With harmonic transition-state theory on rev-vdW-DF2, we obtain for the reaction MoCp(CO)2(NO)* → MoCp(CO)2* + NO* on Mo(110) precovered with 11.4 O per nm² (1.75 nm² surface supercell) (remark: this method missed its lab check on clean surfaces' barriers; the layer has a lower arrangement that the search missed; the layer rearranges into a higher form than its reference, and a lower one may exist; may be too fast, as any rise to the separated fragments isn't counted) a log10 of the reaction probability per collision from the gas (300 °C, if the layer doesn't block it) of 0.0.

Calculations on the reaction Ru(C6H6)(chd)* → Ru(C6H6)* + chd* on Ru(10-15) precovered with 11.8 H per nm² (1.69 nm² cell, chd: 1,3-cyclohexadiene) with harmonic transition-state theory on optB88-vdW//rev-vdW-DF2 (remark: the same calculation in rev-vdW-DF2 missed its lab check on clean surfaces' barriers; DFT didn't follow the whole path; may be too fast, as any rise to the separated fragments isn't counted) yield a log10 of the reaction probability per collision from the gas (300 °C, if the layer doesn't block it) of 0.0.

With harmonic transition-state theory on optB88-vdW//rev-vdW-DF2, we obtain for SiH2Cl2* scission to SiHCl2* + H* on Si-terminated PtSi (011) (axis convention b < a < c) precovered by 5.1 F nm⁻² (1.58 nm² surface supercell) (remark: the same calculation in rev-vdW-DF2 missed its lab check on clean surfaces' barriers; any barrier to entering the layer is left out) a log10 of the reaction probability per collision from the gas (300 °C, if the layer doesn't block it) of -5.4.

With harmonic transition-state theory on rev-vdW-DF2, we obtain for H abstraction from cod, Cu(hfac)(cod)* → Cu(cyclo[CH2CH2CHCHCH2CHCHCH])(hfac)* + H*, on CH3CH(CH2)CH3-covered (1.6 nm⁻²) θ-CuAl2(001) terminated by Al (1.83 nm² cell, cod: 1,5-cyclooctadiene, hfac: hexafluoroacetylacetonate) (remark: this method missed its lab check on clean surfaces' barriers; the layer has a lower arrangement that the search missed; may be too fast, as any rise to the separated fragments isn't counted) a log10 of the reaction probability per collision from the gas (300 °C, if the layer doesn't block it) of 0.0.

Calculations on the reaction Ti(N(CH3)2)2Cl2* → Ti(N(CH3)2)2Cl* + Cl* on Al-terminated γ-TiAl(110) precovered with 5.8 C2H5 per nm² (1.37 nm² surface supercell) with harmonic transition-state theory on rev-vdW-DF2 (remark: this method missed its lab check on clean surfaces' barriers; the barrier may be too high, as the path starts above the reactants' lowest state; the surface itself rearranges; the program warned about an electronic state; the layer rearranges into a higher form than its reference, and a lower one may exist; may include a further rebuilding of the surface; may be too fast, as any rise to the separated fragments isn't counted) yield a log10 of the reaction probability per collision from the gas (300 °C, if the layer doesn't block it) of -12.7.

Calculations on the surface reaction SiH2Cl2* → SiHCl2* + H* over CoSi(100) (Co/Si termination) at a Me-amd coverage of 3.2 per nm² (1.56 nm² cell, Me-amd: N,N'-dimethylacetamidinate) with harmonic transition-state theory on rev-vdW-DF2 (remark: this method missed its lab check on clean surfaces' barriers; the layer has a lower arrangement that the search missed; any barrier to entering the layer is left out; only an estimate, as no saddle converged) yield a log10 of the reaction probability per collision from the gas (300 °C, if the layer doesn't block it) of -0.8.

Calculations on the elementary step SiHCl3* → SiHCl2* + Cl* on the Si termination of TaSi2(10-12) at 6.5 nm⁻² I precoverage (1.53 nm² surface supercell) with harmonic transition-state theory on rev-vdW-DF2 (remark: this method missed its lab check on clean surfaces' barriers; the surface itself rearranges; the layer rearranges into a higher form than its reference, and a lower one may exist; the search may have missed a lower arrangement of the layer) yield a log10 of the reaction probability per collision from the gas (300 °C, if the layer doesn't block it) of -25.6.

Calculations on N2H4* dissociation to 2 NH2* on Rh(111) pre-covered with 11.9 F atoms/nm² (1.01 nm² surface supercell) with harmonic transition-state theory on r²SCAN+rVV10//rev-vdW-DF2 (remark: the same calculation in rev-vdW-DF2 missed its lab check on clean surfaces' barriers; any barrier to entering the layer is left out; the slab's lower magnetic state isn't used) yield a log10 of the reaction probability per collision from the gas (300 °C, if the layer doesn't block it) of 0.0.

With harmonic transition-state theory on optB88-vdW//rev-vdW-DF2, we obtain for SiH3N(CH3)2(ads) → SiH2N(CH3)2(ads) + H(ads) on TiSi2(111) (C54 phase, Si termination, F precoverage 13.2 nm⁻²) (1.36 nm² surface supercell) (remark: the same calculation in rev-vdW-DF2 missed its lab check on clean surfaces' barriers; the layer has a lower arrangement that the search missed; the barrier may be too high, as the path starts above the reactants' lowest state; the surface itself rearranges; counts from the reactant's rearranged layer; the top may be too high, as its layer is in a higher form than the reactant's; the search may have missed a lower arrangement of the layer; may include a further rebuilding of the surface; the layer is metastable; any barrier to entering the layer is left out; may be too fast, as any rise to the separated fragments isn't counted) a log10 of the reaction probability per collision from the gas (300 °C, if the layer doesn't block it) of -1.0.

Calculations on the elementary step Ni(CH2CHCH2)2* → Ni(CH2CHCH2)(CH2CHCH)* + H* on δ-phase Ni2Si(100) in the b < a < c axis setting (Ni termination) with I pre-adsorbed at 4.8 per nm² (1.05 nm² surface supercell) with harmonic transition-state theory on rev-vdW-DF2 (remark: this method missed its lab check on clean surfaces' barriers; may be too fast, as any rise to the separated fragments isn't counted) yield a log10 of the reaction probability per collision from the gas (300 °C, if the layer doesn't block it) of -3.8.

Calculations on SiHCl3* → SiHCl2* + Cl* on the Si-terminated NiSi2(111) surface with 1.7 PF3/nm² preadsorbed (1.15 nm² surface supercell) with harmonic transition-state theory on RPBE//rev-vdW-DF2 (remark: DFT didn't follow the whole path) yield a log10 of the reaction probability per collision from the gas (300 °C, if the layer doesn't block it) of -12.4.

Calculations on the reaction Ir(CH2CHCH2)(CO)3* → Ir(CH2CHCH2)(CO)2* + CO* on Ir(211) precovered with 7.7 O per nm² (1.82 nm² cell) with harmonic transition-state theory on rev-vdW-DF2 (remark: this method missed its lab check on clean surfaces' barriers; may be too fast, as any rise to the separated fragments isn't counted) yield a log10 of the reaction probability per collision from the gas (300 °C, if the layer doesn't block it) of 0.0.

Calculations on Si3H8* → SiH3SiH2SiH2* + H* on the Si-terminated tetragonal MoSi2(112) surface with 4.0 PF3/nm² preadsorbed (1.24 nm² surface supercell) with harmonic transition-state theory on rev-vdW-DF2 (remark: this method missed its lab check on clean surfaces' barriers; the layer has a lower arrangement that the search missed; the surface itself rearranges; counts from the reactant's rearranged layer; the top may be too high, as its layer is in a higher form than the reactant's; the search may have missed a lower arrangement of the layer) yield a log10 of the reaction probability per collision from the gas (300 °C, if the layer doesn't block it) of -4.0.

Calculations on the reaction Ni(EtCp)2* → Ni(cyclo[C(CHCH3)CHCHCHCH])(EtCp)* + H* on Ni/Si-terminated NiSi(111) precovered with 7.8 Ni per nm² (1.54 nm² cell) with harmonic transition-state theory on r²SCAN+rVV10//rev-vdW-DF2 (remark: the same calculation in rev-vdW-DF2 missed its lab check on clean surfaces' barriers; may be too fast, as any rise to the separated fragments isn't counted) yield a log10 of the reaction probability per collision from the gas (300 °C) of 0.0.

Calculations on the reaction RuCp2* → Ru(cyclo[CCHCHCHCH])(Cp)* + H* on Al-terminated RuAl(100) precovered with 6.2 CH3 per nm² (1.61 nm² surface supercell) with harmonic transition-state theory on RPBE//rev-vdW-DF2 (remark: may be too fast, as any rise to the separated fragments isn't counted) yield a log10 of the reaction probability per collision from the gas (300 °C, if the layer doesn't block it) of -27.5.

With harmonic transition-state theory on rev-vdW-DF2, we obtain for the reaction AlH(CH3)2* → AlH(CH3)* + CH3* on Al-terminated Al3Ti(110) precovered with 15.0 F per nm² (1.4 nm² cell) (remark: this method missed its lab check on clean surfaces' barriers; the layer has a lower arrangement that the search missed; the barrier may be too high, as the path starts above the reactants' lowest state; the saddle has no imaginary mode on a rigid slab; the surface itself rearranges; the layer rearranges into a higher form than its reference, and a lower one may exist; may include a further rebuilding of the surface; the saddle is mainly another motion than the bond's breaking) a log10 of the reaction probability per collision from the gas (300 °C, if the layer doesn't block it) of -12.5.

Calculations on the reaction NiCp(NO)* → Ni(Cp)* + NO* on Al/Ni-terminated NiAl(110) precovered with 3.0 (Cp) per nm² (1.64 nm² surface supercell) with harmonic transition-state theory on optB88-vdW//rev-vdW-DF2 (remark: the same calculation in rev-vdW-DF2 missed its lab check on clean surfaces' barriers; any barrier to entering the layer is left out; may be too fast, as any rise to the separated fragments isn't counted) yield a log10 of the reaction probability per collision from the gas (300 °C, if the layer doesn't block it) of 0.0.

With harmonic transition-state theory on r²SCAN+rVV10//rev-vdW-DF2, we obtain for the reaction Si3H8* → SiH3SiH2SiH2* + H* on Si-terminated IrSi(011) (axes b < a < c) precovered with 2.5 CH2CHCH2 per nm² (1.57 nm² surface supercell) (remark: the same calculation in rev-vdW-DF2 missed its lab check on clean surfaces' barriers; the saddle has no imaginary mode on a rigid slab; the layer rearranges into a higher form than its reference, and a lower one may exist; any barrier to entering the layer is left out; the saddle is mainly another motion than the bond's breaking) a log10 of the reaction probability per collision from the gas (300 °C, if the layer doesn't block it) of -6.4.

With harmonic transition-state theory on optB88-vdW//rev-vdW-DF2, we obtain for the reaction AlH3(N(CH3)3)* → AlH2(N(CH3)3)* + H* on Al/Rh-terminated RhAl(110) precovered with 15.8 Al per nm² (1.01 nm² cell) (remark: the same calculation in rev-vdW-DF2 missed its lab check on clean surfaces' barriers; the barrier may be too high, as the path starts above the reactants' lowest state; the surface itself rearranges; may be too fast, as any rise to the separated fragments isn't counted) a log10 of the reaction probability per collision from the gas (300 °C) of 0.0.

With harmonic transition-state theory on optB88-vdW//rev-vdW-DF2, we obtain for the reaction HCl* → Cl* + H* on Al/Co-terminated CoAl(110) precovered with 7.7 Cl per nm² (0.91 nm² surface supercell) (remark: the same calculation in rev-vdW-DF2 missed its lab check on clean surfaces' barriers; any barrier to entering the layer is left out; the saddle is mainly another motion than the bond's breaking) a log10 of the reaction probability per collision from the gas (300 °C, if the layer doesn't block it) of -2.2.

Calculations on the reaction Co(tmeda)Cl2* → Co(CH3N(CH3)CH2CHN(CH3)CH3)Cl2* + H* on Si-terminated CoSi2(111) precovered with 8.1 H per nm² (1.49 nm² cell, tmeda: tetramethylethylenediamine) with harmonic transition-state theory on r²SCAN+rVV10//rev-vdW-DF2 (remark: the same calculation in rev-vdW-DF2 missed its lab check on clean surfaces' barriers; the layer has a lower arrangement that the search missed; the barrier may be too low, as DFT didn't follow the whole path; may be too fast, as any rise to the separated fragments isn't counted) yield a log10 of the reaction probability per collision from the gas (300 °C, if the layer doesn't block it) of -3.5.

Calculations on the reaction ScCp3* → ScCp2* + (Cp)* on Al/Sc-terminated Al3Sc(111) precovered with 10.3 Sc per nm² (2.03 nm² surface supercell) with harmonic transition-state theory on optB88-vdW//rev-vdW-DF2 (remark: the same calculation in rev-vdW-DF2 missed its lab check on clean surfaces' barriers; the program warned about an electronic state; only an estimate, as no saddle converged; may be too fast, as any rise to the separated fragments isn't counted) yield a log10 of the reaction probability per collision from the gas (300 °C) of 0.0.